DFT results

α-AlF3(11-20), reaction AlBr2* + F* → Al vacancy + AlFBr2(g) at a top Al atom (originally bonded to 5 F), 1.39 nm² cell
functional: RPBE//r2SCAN+rVV10
remark: not checked against measurements; a state may be metastable
desorption energy (E_des) of the etch product: 1.15 eV